Simulation summary

orthorhombic La5PAs4 in Immm by HSE06 hybrid DFT → computed energy band gap 0.0 eV